{"compound": "Br3Cl3Cs2Pb2", "space_group": "Pmm2, orthorhombic", "method": "optB88-vdW", "hole conductivity effective mass (directional harmonic mean) [m0]": 0.177}
{"compound": "HfO8SiZr2", "space_group": "Cmm2, orthorhombic", "method": "RPBE", "theoretical minimum direct energy gap [eV]": 2.682}
{"compound": "PbSnTe2", "space_group": "R-3m, rhombohedral", "method": "r²SCAN", "theoretical bandgap energy [eV]": 0.60}
{"compound": "Ge2MgO6Zn", "space_group": "R3, rhombohedral", "method": "PW91", "remark": "doubtful", "hole conductivity effective mass (directional harmonic mean) [m0]": 2.315}
{"compound": "wurtzite aluminum antimonide", "system": "biaxially strained by -2.25% in the (10-10) plane", "observed": "unstrained AlSb (zincblende, F-43m): smallest direct gap = 2.3 eV (295 K, critical point E0, electroreflectance)", "method": "HSE06@PBE", "theoretical minimum direct energy gap [eV]": 1.332}
{"compound": "Ge3Mo2Si5Ta2", "space_group": "Amm2, orthorhombic", "method": "PBEsol", "enthalpy of formation [eV per atom]": -0.40}
{"compound": "Cu3Ge (copper germanide)", "space_group": "P-6m2, hexagonal", "system": "biaxially strained by -1.5% in the (0001) plane", "method": "PBEsol", "unit-cell edge length a [Å]": 2.650, "cell length c [Å]": 8.296, "density [g/cm³]": 8.662, "average nearest-neighbour interatomic distance [Å]": 2.550, "shortest Cu–neighbor distance in the first coordination shell [Å]": 2.522, "maximum first-shell bond length around copper [Å]": 2.650}
{"compound": "AgBaLaO6Te", "space_group": "F-43m, cubic", "method": "PBE", "enthalpy of formation [eV per atom]": -1.76}